Crystal, Case, Method, Remark, Result
a-InGaZnO4, "In atom (bonded to 5 O and 1 H; to 5 O without the defect; 2.08 Å from the defect) at interstitial H (charge -1; as H on metal; nearest metals Zn at 1.8 Å, Ga at 1.8 Å, In at 2.1 Å, In at 2.7 Å and Zn at 3.1 Å)", HSE06 on r2SCAN geometries, "such values missed their lab check, which had only other elements; a learned potential made the glass; usually not the lowest form at this charge", QCC C_Q for In-115 282 MHz
"In-Ga-Zn oxide (amorphous, 2:1:1 metal atomic ratio)", "In atom (bonded to 6 O; 3.98 Å from the defect) at interstitial H (charge +1; as a hydroxyl; nearest metals Zn at 2.3 Å, Ga at 2.4 Å, Zn at 2.9 Å, Zn at 3.0 Å and In at 3.0 Å)", HSE06 on r2SCAN geometries, "such values missed their lab check, which had only other elements; a learned potential made the glass; the structure isn't a minimum in HSE06", QCC C_Q for In-115 -192 MHz
"In-Ga-Zn oxide (amorphous, 4:2:3 metal atomic ratio)", "In atom (bonded to 5 O at 2.12 to 2.16 Å) (the higher in coupling of 2 such), quenched sample no. 6, free of defects", r2SCAN meta-GGA, "such values missed their lab check, which had only other elements; a learned potential made the glass", QCC C_Q for In-115 252 MHz; EFG tensor asymmetry 0.26
"In-Ga-Zn oxide (amorphous, 5:1:6 metal atomic ratio)", "In atom (bonded to 6 O; 3.20 Å from the defect) at interstitial H (charge +1; as a hydroxyl; nearest metals Zn at 2.3 Å, Zn at 2.5 Å, In at 2.5 Å, In at 2.7 Å and In at 2.9 Å)", r2SCAN meta-GGA, "such values missed their lab check, which had only other elements; a learned potential made the glass", QCC C_Q for In-115 244 MHz; EFG tensor asymmetry 0.85